Relaxed structures from a DFT study of N on As's site at the Ga core of the perfect 60° dislocation in GaAs (F-43m)

They can include metastable forms and reference structures, such as a clean host or a free molecule. Learned potentials proposed many of the starting structures, and made any amorphous part.

The defect in the dipole's cell (As287Ga288N, charge -2), relaxed in r2SCAN:
576
Lattice="18.9511 -19.7375 -0.8986 22.6495 19.7375 0.508 0 0 16.0337" pbc="T T T"
As 24.791 -0.41 -0.175
Ga 27.013 0.492 -0.164
As 23.028 -3.692 0.026
Ga 18.331 -2.886 0.006
Ga 25.334 -2.828 0.035
Ga 23.186 -6.152 0.148
As 16.094 -3.768 0.086
As 20.643 -16.86 0.198
Ga 23.022 -16.022 0.199
As 23.191 -13.551 0.23
As 25.612 -10.254 0.233
Ga 20.927 -9.446 0.219
As 20.879 -6.985 0.164
As 27.967 -6.877 0.216
Ga 16.25 -6.216 0.219
As 30.36 -3.371 0.211
N 30.289 2.626 0.168
Ga 16.099 -16.046 0.256
As 16.271 -13.589 0.309
Ga 18.573 -12.745 0.254
Ga 25.554 -12.749 0.252
As 18.624 -10.287 0.259
Ga 27.956 -9.401 0.278
Ga 30.306 -5.928 0.289
Ga 14.025 -9.534 0.37
As 13.993 -7.099 0.378
Ga 11.643 -3.031 0.409
As 11.136 -0.655 0.384
As 11.739 -10.38 0.484
Ga 32.895 -2.678 0.486
Ga 9.471 -6.388 0.61
Ga 31.932 3.652 0.633
As 7.162 -7.075 0.715
As 9.47 -4.002 0.736
As 40.422 -0.435 0.65
As 33.46 -0.268 0.749
Ga 35.86 0.436 0.695
As 36.439 2.864 0.813
Ga 5.171 -2.866 0.867
Ga 34.343 6.923 0.92
Ga 1.192 0.439 1.037
As 32.036 6.121 0.972
As 5.709 -0.446 1.065
Ga 8.135 0.327 1.064
As 8.822 2.745 1.137
Ga 29.814 10.25 1.152
Ga 11.357 3.458 1.274
As 11.315 6.014 1.258
Ga 13.651 6.938 1.34
Ga 27.6 7.002 1.276
As 27.534 9.439 1.269
As 13.656 9.462 1.287
Ga 25.338 13.573 1.337
As 18.406 6.152 1.428
As 25.319 6.183 1.388
Ga 20.716 6.979 1.428
As 20.671 9.442 1.388
Ga 16.004 10.284 1.359
Ga 22.978 10.276 1.363
As 23.03 12.734 1.38
As 16.065 12.77 1.358
Ga 18.426 13.565 1.396
As 18.62 16.027 1.448
As 25.506 16.03 1.411
As 16.253 2.835 1.482
Ga 18.56 3.685 1.521
Ga 25.484 3.738 1.504
Ga 20.993 16.865 1.456
As 14.442 -0.549 1.555
As 23.231 2.866 1.555
Ga 16.672 0.383 1.685
As 21.35 -0.436 1.785
As 28.352 -0.138 1.834
Ga 23.606 0.424 1.79
Ga 29.959 1.774 1.92
As 19.519 -3.717 2.032
Ga 21.796 -2.876 1.999
As 26.648 -3.564 2.079
Ga 14.927 -2.941 2.072
Ga 28.993 -2.577 2.122
As 17.194 -16.887 2.239
Ga 19.528 -16.024 2.21
Ga 22.039 -12.724 2.234
As 22.1 -10.256 2.225
Ga 24.432 -9.423 2.226
As 17.415 -7.019 2.223
As 24.409 -6.941 2.167
Ga 19.694 -6.171 2.158
Ga 26.738 -6.059 2.193
As 19.709 -13.563 2.25
Ga 15.151 -12.74 2.316
As 29.119 -10.296 2.3
Ga 17.47 -9.466 2.263
As 31.478 -6.856 2.317
As 15.185 -10.306 2.358
Ga 12.857 -6.294 2.399
As 12.746 -3.875 2.389
Ga 10.614 -9.576 2.511
Ga 33.858 -6.094 2.455
As 34.012 -3.616 2.497
As 10.603 -7.167 2.58
Ga 36.444 -2.853 2.558
Ga 6.077 -6.225 2.742
As 36.962 -0.425 2.671
Ga 39.339 0.416 2.665
Ga 32.186 0.809 2.661
As 6.161 -3.79 2.844
Ga 8.462 -3.105 2.783
As 32.997 3.115 2.808
Ga 35.314 3.794 2.777
As 35.507 6.206 2.908
As 2.272 -0.419 3.033
Ga 30.96 6.987 3.015
As 9.049 -0.735 3.09
Ga 4.649 0.433 3.066
As 5.205 2.864 3.098
Ga 7.653 3.626 3.135
As 30.954 9.416 3.107
Ga 28.836 3.582 3.177
As 7.761 6.122 3.161
As 28.729 6.075 3.209
Ga 10.139 6.909 3.24
As 12.668 2.707 3.318
Ga 12.488 10.349 3.268
Ga 26.407 10.277 3.277
As 26.431 12.72 3.322
Ga 13.146 0.232 3.439
Ga 14.99 3.64 3.442
As 14.878 6.129 3.37
As 21.883 6.158 3.441
Ga 17.209 6.97 3.417
Ga 24.168 6.998 3.389
As 17.181 9.448 3.372
As 24.116 9.45 3.36
Ga 19.512 10.265 3.391
As 19.574 12.73 3.397
Ga 21.904 13.562 3.392
As 22.099 16.021 3.449
Ga 24.435 16.882 3.429
As 26.554 2.92 3.549
Ga 22.05 3.7 3.537
As 19.769 2.859 3.554
As 17.893 -0.446 3.741
Ga 20.154 0.41 3.748
As 24.801 -0.435 3.834
Ga 27.012 0.508 3.756
As 23.015 -3.707 4.033
Ga 18.334 -2.882 4.015
Ga 25.322 -2.855 4.041
As 16.097 -3.758 4.095
As 20.645 -16.864 4.201
Ga 16.054 -16.047 4.226
Ga 23.023 -16.024 4.205
As 23.19 -13.554 4.237
As 25.61 -10.259 4.24
Ga 20.919 -9.453 4.225
As 20.871 -6.993 4.17
As 27.962 -6.888 4.22
Ga 16.26 -6.201 4.227
Ga 23.178 -6.165 4.153
As 30.335 -3.381 4.201
As 16.252 -13.591 4.305
Ga 25.554 -12.753 4.259
Ga 18.559 -12.75 4.256
As 18.614 -10.291 4.262
Ga 27.955 -9.409 4.283
Ga 30.3 -5.938 4.283
Ga 14.055 -9.495 4.38
As 14.006 -7.07 4.388
Ga 11.644 -3.036 4.413
As 11.137 -0.66 4.392
As 11.773 -10.306 4.501
Ga 32.861 -2.67 4.478
Ga 9.472 -6.396 4.611
As 33.365 -0.23 4.601
Ga 35.806 0.455 4.635
As 7.164 -7.092 4.711
As 9.471 -4.008 4.74
As 40.43 -0.44 4.653
As 36.372 2.877 4.758
Ga 5.173 -2.866 4.873
Ga 32.079 3.942 4.943
Ga 34.417 7.022 4.942
Ga 1.198 0.435 5.043
As 32.11 6.336 5.035
As 5.712 -0.445 5.071
Ga 8.136 0.328 5.07
As 8.824 2.746 5.144
Ga 29.818 10.226 5.135
Ga 27.593 6.98 5.206
As 27.533 9.425 5.246
As 29.844 3.144 5.319
Ga 11.359 3.46 5.282
As 11.315 6.014 5.266
Ga 13.653 6.938 5.348
As 13.657 9.461 5.293
Ga 25.338 13.576 5.34
As 18.407 6.153 5.438
As 25.31 6.181 5.396
Ga 20.717 6.979 5.438
As 20.672 9.442 5.396
Ga 16.005 10.282 5.366
Ga 22.979 10.276 5.368
As 23.031 12.733 5.387
As 16.067 12.769 5.36
Ga 18.428 13.562 5.403
As 25.508 16.031 5.417
As 16.254 2.838 5.493
Ga 18.56 3.687 5.532
Ga 25.417 3.739 5.513
As 18.624 16.024 5.452
Ga 20.997 16.861 5.462
As 14.446 -0.541 5.566
As 23.186 2.857 5.579
Ga 16.676 0.388 5.699
As 21.359 -0.44 5.795
As 28.256 -0.336 5.843
Ga 23.618 0.421 5.795
As 19.519 -3.716 6.041
Ga 21.797 -2.88 6.009
As 26.608 -3.64 6.089
Ga 14.932 -2.931 6.082
Ga 30.247 0.933 6.149
As 17.17 -16.882 6.214
Ga 19.514 -16.028 6.2
Ga 22.032 -12.733 6.239
As 22.09 -10.266 6.232
Ga 24.421 -9.442 6.234
As 17.418 -7.017 6.231
As 24.389 -6.968 6.175
Ga 19.696 -6.171 6.167
Ga 26.717 -6.114 6.204
Ga 28.954 -2.727 6.15
As 19.701 -13.567 6.251
Ga 15.167 -12.74 6.33
As 29.118 -10.298 6.307
Ga 17.476 -9.464 6.274
As 31.475 -6.857 6.319
As 15.194 -10.303 6.368
Ga 12.868 -6.274 6.411
As 12.75 -3.859 6.401
Ga 10.635 -9.534 6.53
Ga 33.856 -6.093 6.451
As 34.013 -3.608 6.478
As 10.613 -7.133 6.594
Ga 36.446 -2.847 6.553
As 36.93 -0.412 6.624
Ga 39.322 0.42 6.645
Ga 6.081 -6.232 6.741
As 6.163 -3.794 6.848
Ga 8.464 -3.106 6.787
Ga 32.564 0.701 6.755
Ga 35.442 3.775 6.824
As 33.161 3.067 6.908
As 35.53 6.2 6.923
As 2.278 -0.423 7.039
As 9.048 -0.734 7.096
Ga 4.652 0.432 7.073
As 5.207 2.863 7.104
Ga 7.654 3.625 7.142
Ga 30.991 7.099 7.072
As 30.963 9.504 7.136
As 7.76 6.12 7.169
Ga 10.139 6.908 7.247
As 12.67 2.712 7.328
Ga 28.734 3.938 7.287
As 28.701 6.335 7.263
Ga 12.488 10.348 7.274
Ga 26.409 10.273 7.267
As 26.433 12.717 7.321
Ga 13.145 0.238 7.447
As 14.879 6.132 7.379
Ga 17.211 6.969 7.426
Ga 24.17 7.004 7.4
As 17.183 9.446 7.379
As 24.116 9.453 7.368
Ga 19.515 10.263 7.4
As 19.577 12.728 7.404
Ga 21.907 13.56 7.401
Ga 24.438 16.878 7.438
As 26.581 2.92 7.522
Ga 14.993 3.644 7.454
As 21.886 6.159 7.451
As 22.103 16.018 7.455
As 19.759 2.858 7.573
Ga 22.033 3.701 7.562
As 17.903 -0.442 7.753
As 24.829 -0.422 7.846
Ga 20.169 0.411 7.763
Ga 27.057 0.505 7.817
As 23.02 -3.699 8.045
Ga 18.338 -2.878 8.025
As 16.101 -3.754 8.104
Ga 25.33 -2.857 8.055
As 20.641 -16.862 8.195
Ga 16.124 -16.042 8.248
Ga 23.02 -16.025 8.206
As 23.187 -13.556 8.243
As 25.607 -10.265 8.249
Ga 20.926 -9.449 8.235
As 20.875 -6.987 8.181
As 27.96 -6.902 8.233
Ga 16.267 -6.196 8.236
Ga 23.182 -6.161 8.164
As 30.341 -3.411 8.223
As 16.275 -13.585 8.319
Ga 25.551 -12.757 8.267
Ga 18.575 -12.743 8.266
As 18.623 -10.286 8.273
Ga 27.953 -9.419 8.294
Ga 30.304 -5.962 8.3
Ga 14.066 -9.489 8.389
As 14.012 -7.064 8.397
Ga 11.646 -3.023 8.426
As 11.135 -0.649 8.4
As 11.784 -10.299 8.511
Ga 32.894 -2.732 8.492
Ga 9.476 -6.377 8.626
As 40.422 -0.433 8.639
As 7.165 -7.058 8.73
As 33.532 -0.322 8.708
Ga 35.927 0.435 8.674
As 9.473 -3.993 8.753
As 36.47 2.862 8.802
Ga 5.174 -2.869 8.879
Ga 1.193 0.437 9.04
Ga 32.145 3.949 8.953
As 32.13 6.342 9.049
Ga 34.44 7.029 8.952
As 5.709 -0.447 9.08
Ga 8.134 0.326 9.079
As 8.821 2.745 9.154
As 29.909 3.115 9.204
Ga 29.818 10.269 9.167
Ga 11.356 3.46 9.29
As 11.314 6.015 9.275
Ga 27.555 7.097 9.282
As 13.655 9.463 9.302
As 27.519 9.51 9.282
As 18.41 6.156 9.449
As 25.315 6.187 9.407
Ga 13.651 6.939 9.357
Ga 20.721 6.981 9.45
As 20.676 9.443 9.407
Ga 16.005 10.281 9.369
Ga 22.984 10.277 9.382
As 23.033 12.734 9.398
As 16.066 12.767 9.358
Ga 18.428 13.563 9.406
Ga 25.343 13.565 9.35
As 18.625 16.027 9.448
As 25.509 16.024 9.426
As 16.257 2.842 9.507
Ga 25.449 3.738 9.522
Ga 20.998 16.865 9.465
As 14.445 -0.539 9.572
As 23.212 2.863 9.584
Ga 18.565 3.69 9.553
Ga 16.675 0.39 9.705
As 21.388 -0.429 9.81
Ga 23.658 0.428 9.825
As 28.275 -0.327 9.901
Ga 21.805 -2.871 10.023
As 19.527 -3.709 10.051
As 26.616 -3.632 10.104
Ga 14.934 -2.928 10.09
Ga 30.284 0.919 10.147
As 17.224 -16.886 10.233
Ga 19.548 -16.024 10.214
Ga 22.039 -12.728 10.25
As 22.095 -10.261 10.242
Ga 24.424 -9.438 10.244
As 17.424 -7.011 10.241
As 24.394 -6.962 10.185
Ga 19.702 -6.164 10.178
Ga 26.721 -6.109 10.213
Ga 28.968 -2.732 10.17
As 19.712 -13.563 10.264
Ga 15.183 -12.734 10.341
As 29.117 -10.301 10.32
Ga 17.484 -9.459 10.284
As 31.474 -6.865 10.338
As 15.203 -10.297 10.377
Ga 12.871 -6.27 10.42
As 12.752 -3.856 10.409
Ga 10.641 -9.53 10.539
Ga 33.862 -6.124 10.461
As 34.032 -3.653 10.493
As 10.616 -7.129 10.602
Ga 36.464 -2.866 10.565
As 37.004 -0.439 10.66
Ga 39.371 0.416 10.664
Ga 6.077 -6.217 10.761
Ga 8.462 -3.101 10.801
Ga 32.605 0.72 10.751
Ga 35.488 3.781 10.832
As 6.16 -3.783 10.863
As 33.208 3.077 10.91
As 35.547 6.206 10.931
As 2.263 -0.418 11.046
As 9.048 -0.731 11.108
Ga 4.643 0.431 11.081
As 5.198 2.863 11.112
Ga 31.007 7.098 11.089
As 30.97 9.504 11.146
Ga 7.647 3.623 11.151
Ga 28.784 3.925 11.201
As 7.757 6.119 11.178
As 12.666 2.711 11.336
As 28.72 6.327 11.253
Ga 10.136 6.905 11.258
Ga 12.486 10.343 11.287
Ga 26.403 10.288 11.319
As 26.43 12.728 11.35
As 14.877 6.133 11.387
Ga 17.209 6.974 11.435
Ga 24.174 6.999 11.417
As 17.18 9.452 11.387
As 24.117 9.451 11.383
Ga 19.513 10.268 11.407
As 19.574 12.735 11.412
Ga 21.905 13.566 11.409
Ga 24.436 16.88 11.445
Ga 13.145 0.237 11.455
As 26.625 2.931 11.526
Ga 14.987 3.644 11.462
As 21.891 6.159 11.464
As 22.098 16.026 11.464
As 19.789 2.866 11.585
Ga 22.077 3.703 11.586
As 17.901 -0.439 11.754
Ga 20.164 0.416 11.762
As 24.892 -0.392 11.877
Ga 27.147 0.534 11.929
Ga 18.34 -2.875 12.032
As 16.103 -3.752 12.112
As 23.034 -3.684 12.054
Ga 25.345 -2.831 12.073
As 20.643 -16.861 12.221
Ga 23.021 -16.024 12.224
Ga 20.93 -9.442 12.245
As 20.882 -6.98 12.191
As 27.963 -6.891 12.244
Ga 16.268 -6.194 12.245
Ga 23.19 -6.148 12.175
As 30.343 -3.394 12.247
Ga 16.155 -16.042 12.251
As 16.282 -13.584 12.331
As 23.19 -13.554 12.255
Ga 25.553 -12.754 12.277
Ga 18.581 -12.739 12.277
As 18.627 -10.281 12.284
As 25.61 -10.26 12.259
Ga 27.954 -9.412 12.305
Ga 30.303 -5.947 12.315
Ga 14.069 -9.487 12.396
As 14.014 -7.062 12.406
Ga 11.645 -3.026 12.435
As 11.136 -0.651 12.411
As 11.789 -10.297 12.518
Ga 32.898 -2.758 12.486
Ga 9.474 -6.383 12.636
As 7.162 -7.065 12.739
As 33.572 -0.371 12.662
As 40.424 -0.433 12.677
Ga 35.951 0.424 12.676
As 9.471 -3.997 12.762
As 36.515 2.852 12.798
Ga 5.17 -2.864 12.894
Ga 32.157 3.936 12.938
Ga 34.443 7.031 12.957
As 5.705 -0.443 13.089
Ga 8.131 0.328 13.09
Ga 1.194 0.438 13.062
As 29.94 3.084 13.099
As 32.143 6.335 13.061
As 8.818 2.745 13.163
Ga 29.815 10.262 13.174
Ga 11.354 3.459 13.3
As 11.313 6.014 13.285
Ga 27.592 7.016 13.317
As 13.655 9.462 13.314
As 27.535 9.452 13.302
As 25.325 6.181 13.421
Ga 13.65 6.939 13.367
As 20.671 9.445 13.415
Ga 16.005 10.282 13.384
Ga 22.978 10.279 13.391
As 23.029 12.737 13.406
As 16.065 12.767 13.381
Ga 18.427 13.563 13.421
Ga 25.337 13.578 13.369
As 25.504 16.033 13.439
As 16.254 2.839 13.509
As 18.407 6.156 13.455
Ga 20.718 6.982 13.458
As 18.625 16.026 13.473
Ga 20.997 16.866 13.48
As 14.444 -0.543 13.58
As 23.28 2.877 13.607
Ga 18.561 3.688 13.551
Ga 25.549 3.742 13.575
Ga 16.674 0.388 13.711
As 21.367 -0.427 13.802
Ga 23.628 0.431 13.809
Ga 21.804 -2.868 14.028
As 28.431 -0.171 14.012
As 19.526 -3.709 14.058
As 26.649 -3.58 14.111
Ga 14.931 -2.933 14.099
Ga 19.531 -16.024 14.236
As 17.423 -7.012 14.249
As 24.407 -6.944 14.194
Ga 19.701 -6.164 14.187
Ga 26.736 -6.068 14.221
Ga 28.995 -2.612 14.191
As 17.195 -16.882 14.268
As 19.711 -13.562 14.276
Ga 22.04 -12.725 14.26
As 22.1 -10.255 14.251
As 29.119 -10.296 14.329
Ga 17.482 -9.459 14.294
Ga 24.431 -9.424 14.252
As 31.476 -6.855 14.35
Ga 15.182 -12.731 14.352
As 15.2 -10.299 14.386
Ga 12.867 -6.277 14.428
As 12.75 -3.862 14.418
Ga 10.635 -9.54 14.546
Ga 33.859 -6.101 14.482
As 34.018 -3.623 14.524
As 10.614 -7.138 14.612
Ga 36.449 -2.852 14.581
As 36.956 -0.422 14.708
Ga 39.337 0.421 14.691
Ga 32.672 0.62 14.684
Ga 30.388 1.242 14.689
Ga 6.076 -6.225 14.771
Ga 8.461 -3.105 14.809
As 33.318 2.992 14.805
Ga 35.543 3.793 14.818
As 6.159 -3.789 14.871
As 35.548 6.207 14.936
As 9.047 -0.734 15.116
As 2.27 -0.417 15.062
Ga 4.647 0.434 15.094
As 5.203 2.865 15.125
Ga 30.992 7.103 15.089
Ga 7.65 3.626 15.162
As 7.76 6.122 15.188
As 30.965 9.503 15.152
As 12.666 2.708 15.344
Ga 29.011 3.781 15.278
As 28.753 6.218 15.299
Ga 10.138 6.909 15.267
Ga 12.488 10.35 15.296
Ga 26.409 10.271 15.318
As 14.877 6.13 15.395
Ga 17.208 6.971 15.443
Ga 24.172 7 15.423
As 17.18 9.449 15.399
As 24.115 9.451 15.387
Ga 19.511 10.266 15.417
As 19.573 12.732 15.424
As 26.431 12.716 15.353
Ga 21.903 13.564 15.419
Ga 13.145 0.234 15.463
Ga 14.988 3.641 15.468
As 21.888 6.157 15.467
As 22.098 16.023 15.477
Ga 24.433 16.885 15.458
As 19.775 2.86 15.579
As 26.741 2.939 15.595
Ga 22.059 3.698 15.57
As 17.895 -0.448 15.762
Ga 20.158 0.41 15.767
